{"formula": "barium superoxide", "sg": "C2, No. 5", "xc": "HSE06 hybrid DFT", "maximum absolute site-projected moment within O spheres [μB]": 0.31}
{"formula": "K5CuO2Se", "sg": "P4/mmm, No. 123", "xc": "r²SCAN+rVV10", "cell volume per atom [A^3/atom]": 26.6}
{"formula": "Mg2ZnSb2", "sg": "P3m1", "xc": "r2SCAN meta-GGA", "m* of holes parallel to the (001) plane [m₀]": 0.71, "hole eff. mass (c direction) [m₀]": 0.68}
{"formula": "CsGdS4", "sg": "P4/nbm, No. 125", "xc": "r²SCAN+rVV10", "mean Cs Bader volume [Å3]": 36.9, "mean Gd Bader volume [Å3]": 16.2, "mean S Bader volume [Å3]": 25.0}
{"formula": "Fe6CoRh", "sg": "Cmmm, No. 65", "xc": "r2SCAN meta-GGA", "ρλ along the worst axis [×10⁻¹⁶ Ω m²]": 14.0, "degree of transport spin polarisation [%]": 63}
{"formula": "CaLa2Se3", "sg": "P-3m1, No. 164", "xc": "r²SCAN+rVV10", "elastic tensor component C11 [GPa]": 109, "elastic tensor component C12 [GPa]": 35.2, "elastic tensor component C13 [GPa]": 50.9, "elastic tensor component C33 [GPa]": 97.0, "elastic tensor component C44 [GPa]": 54.5, "elastic tensor component C14 [GPa]": 21.5}
{"formula": "Eu5Bi3", "sg": "P6_3/mcm, No. 193", "case": "151Eu Mössbauer spectrum", "xc": "r²SCAN+rVV10", "average isomer shift relative to EuF3 [mm/s]": -10.0}
{"formula": "C9H6O3OsTe", "sg": "P2_1/c, No. 14", "xc": "r²SCAN+rVV10", "5d orbital population per Os atom (occupied states)": 6.9, "centroid of the occupied Os 5d PDOS (E_VBM = 0) [eV]": -2.91, "1s orbital population per H atom (occupied states)": 0.8, "centroid of the occupied H 1s PDOS (E_VBM = 0) [eV]": -4.69, "2p orbital population per C atom (occupied states)": 2.7, "centroid of the occupied C 2p PDOS (E_VBM = 0) [eV]": -4.81}
{"formula": "Y2Br5", "sg": "P2_1/m, No. 11", "xc": "r²SCAN+rVV10", "electron band mass [m₀]": 1.70}
{"formula": "FeGeOSe", "sg": "Pca2_1, No. 29", "xc": "r2SCAN meta-GGA", "average spin moment ms per Fe site including the moments it induces [μB]": 4}
{"formula": "CaCu2F6", "sg": "I4/mmm, No. 139", "xc": "r²SCAN shifted to the HSE06 gap", "absorption threshold for vertical transitions at α = 1 μm⁻¹ [eV]": 4.19, "calculated absorption onset relative to the band gap [eV]": 0.14, "absorption threshold for vertical transitions at α = 10 μm⁻¹ [eV]": 4.62, "linear absorption coefficient (direct transitions, 589 nm) [per μm]": 0.00, "ideal solar cell efficiency for a 0.5 μm thick absorber with direct absorption only [%]": 0.0}
{"formula": "CeCuAsH", "sg": "P-3m1, No. 164", "xc": "r2SCAN meta-GGA", "intraband plasma frequency [eV]": 0.72, "rms electron group velocity at EF [×10⁵ m/s]": 1.76, "ρ0 × λ [×10⁻¹⁶ Ω m²]": 287, "ħω_p,min [eV]": 0.60, "maximum plasma energy ħω_p [eV]": 0.92, "figure of merit ρλ along the optimal transport axis [×10⁻¹⁶ Ω m²]": 211}
{"formula": "KCrP4O12", "sg": "C2/m, No. 12", "xc": "r²SCAN+U", "depth of the opposite-spin VBM below the overall VBM [eV]": 0.58, "spin splitting between the conduction band edges [eV]": 0.96}
{"formula": "Pt2AlCrO8", "sg": "Immm, No. 71", "xc": "r2SCAN meta-GGA", "5d orbital population per Pt atom (occupied states)": 7.4, "occupied Pt 5d band center relative to the Fermi level [eV]": -4.59, "3p orbital population per Al atom (occupied states)": 0.6, "occupied Al 3p band center relative to the Fermi level [eV]": -5.26, "3d orbital population per Cr atom (occupied states)": 4.0, "occupied Cr 3d band center relative to the Fermi level [eV]": -3.28}
{"formula": "CaScNi2P2", "sg": "P-3m1", "xc": "r2SCAN meta-GGA", "cell volume per atom [A^3/atom]": 16.2}
{"formula": "Ba3Sb2O6", "sg": "C2/m, No. 12", "xc": "r2SCAN meta-GGA", "VB1–VB2 splitting [eV]": 1.34}
{"formula": "KLiHg2Cl6", "sg": "R-3, No. 148", "xc": "r²SCAN+rVV10", "Li quadrupolar coupling magnitude [MHz]": 0.010, "highest pure quadrupole resonance frequency of lithium [MHz]": 0.005, "principal EFG component Vzz at the Cl site [×10²¹ V/m²]": -6.81, "(Vxx − Vyy)/Vzz at the Cl site": 0.66, "Cl quadrupolar coupling magnitude [MHz]": 13.5, "highest pure quadrupole resonance frequency of chlorine [MHz]": 7.21}
{"formula": "TlInAs2O7", "sg": "P-1, No. 2", "xc": "r2SCAN meta-GGA", "mean Tl Bader volume [Å3]": 30.5, "mean In Bader volume [Å3]": 11.6, "mean As Bader volume [Å3]": 7.9, "mean O Bader volume [Å3]": 16.0}
{"formula": "HfTi2AlN", "sg": "P4/mmm, No. 123", "xc": "r2SCAN meta-GGA", "modulus of the Ti atomic spin moment with SO coupling [μB]": 0.22}
{"formula": "Fr2KAm2Si4O14", "sg": "Cmmm, No. 65", "xc": "r2SCAN meta-GGA", "average Fr Bader charge [e]": 0.91, "average K Bader charge [e]": 0.85, "average Am Bader charge [e]": 2.52, "average Si Bader charge [e]": 3.33, "average O Bader charge [e]": -1.50}
{"formula": "Hf3Fe2Ga4", "sg": "C2/m", "xc": "r2SCAN meta-GGA", "E_f [eV atom⁻¹]": -0.39}
{"formula": "(NH3OH)2SiF6·2H2O", "sg": "C2/c", "xc": "r²SCAN+rVV10", "calculated smallest valence-to-conduction band separation at the same k-point [eV]": 7.06}
{"formula": "Rh5In7", "sg": "I4mm, No. 107", "xc": "r2SCAN meta-GGA", "Re(ε) at 633 nm": -7.3, "ε″(633 nm)": 17}
{"formula": "TlBiP2S6", "sg": "P21", "xc": "r2SCAN meta-GGA", "elastic tensor component C44 [GPa]": 14.9, "elastic tensor component C55 [GPa]": 10.6, "elastic tensor component C66 [GPa]": 9.9, "elastic tensor component C15 [GPa]": 0.8, "elastic tensor component C25 [GPa]": 0.8, "elastic tensor component C35 [GPa]": 3.7}